r2SCAN run on ordered Hf0.5Zr0.5O2 [Pc, #7], Y–W complex (Y_{Hf}–W_{Hf}), polar orthorhombic phase, Hf and Zr in alternate (001) planes, charge +1, atom: W with 7 O at 1.82 to 2.20 Å, part of the defect finished: QTAIM atomic charge of W in the ground state = 3.04 e
r²SCAN on r²SCAN+rVV10 geometries run on clean W(110) surface, surface W atom (bonded to H and 10 W, and to C of the adsorbate; level with the adsorbate-free surface's top heavy atom; one of 2 alike) beside the adsorbed product of the step NMe2* → MeN=CH2* + H* (earlier: NMe2 is adsorbed alone), coverage 0.88 per nm² (remark: the product may have lower forms) finished: atoms-in-molecules (AIM) charge on W in the ground state = 0.15 e, Bader charge of W with the core hole (hole charge included) = -0.43 e, max–min spread in initial-state W 4f7/2 chemical shifts among like atoms = 0.13 eV
r2SCAN run on ScAl [Pm-3m, #221], W diffusion by exchange with a vacancy, starting from W on Sc's site and a vacancy of Sc, whose lowest pair has W moved to Al's site finished: tungsten Bader net charge in the minimum-energy state = -1.95 e, magnetic moment of W in the lowest-energy state = 0 μB, defect relaxation volume in the ground state = -17.6 Å^3, d_min(W-Al) in the lowest-energy configuration = 2.75 Å, d_min(W-Sc) in the lowest-energy configuration = 2.86 Å
r²SCAN on r²SCAN+rVV10 geometries run on clean NiSi(010) (Pnma setting, b the shortest axis), W atom (in Cl4W; bonded to 4 Cl, and to Si and Ni of the surface) of reacted WCl5 (split into Cl4W (on Ni and Si) and Cl (on Si)), coverage 0.89 per nm² (remark: the thin slab distorts; the surface is metastable, as it has a lower form; other products may be lower) finished: atoms-in-molecules (AIM) charge on W in the ground state = 1.37 e, Bader charge of W with the core hole (hole charge included) = 0.92 e, ground-state local spin moment of W = 1.43 μB, μ_spin(W) with the core hole = 1.24 μB, increase in the adsorbate's Bader electron population with the core hole (an overestimate of the charge transfer) = 1.24
r2SCAN run on 2H-tungsten diselenide, O–Nb complex (O_{Se}–Nb_{W}), 2H polytype, at the measured lattice, charge -1, atom: W with 1 O at 2.06 Å and 5 Se at 2.52 to 2.54 Å, 2.1 Å from the defect finished: QTAIM atomic charge of W in the ground state = 1.27 e, shift in the QTAIM atomic charge of W from its value in the defect-free crystal = 0.17 e
r2SCAN run on interstitial W in amorphous Si4O5N2, charge 0, mean over cells (remark: a learned potential made the glass) finished: Bader charge of W in the initial-state minimum before the hop = 1.04 e, total magnetic moment in the initial state of migration = 3 μB, nearest-neighbor distance of W in the initial state of migration = 1.98 Å, E_strain of the glass (initial state of migration) = 4.79 eV
r2SCAN run on Au (gold) [Fm-3m, #225], W diffusion by exchange with a vacancy, on Au's site, paired with a vacancy of Au finished: tungsten Bader net charge in the minimum-energy state = 1.20 e, magnetic moment of W in the lowest-energy state = 1.57 μB, defect relaxation volume in the ground state = -7.3 Å^3, d_min(W-Au) in the lowest-energy configuration = 2.85 Å
r2SCAN run on monoclinic HfO2(010) between W(110) electrodes with 5.6 more O per nm², W atom (bonded to 1 H at 1.86 Å and 10 W at 2.66 to 3.23 Å; bonded to the added H; 2.1 Å into the electrode from the electrode's outer plane) at interstitial H (3.3 Å into the electrode from the electrode's outer plane) in a stack (remark: one small model of the interface) finished: tungsten net charge from Bader partitioning of the ground-state density = 0.17 e
r²SCAN on r²SCAN+rVV10 geometries run on clean Ir(111) surface, W atom (in Cl3W; bonded to 3 Cl, and to 4 Ir of the surface) of the adsorbed product of the step WCl4* → WCl3* + Cl* (earlier: WCl5 dissociates at its bond to Cl), coverage 0.98 per nm² (remark: the product may have lower forms) finished: atoms-in-molecules (AIM) charge on W in the ground state = 1.63 e, Bader charge of W with the core hole (hole charge included) = 1.17 e, increase in the adsorbate's Bader electron population with the core hole (an overestimate of the charge transfer) = 1.30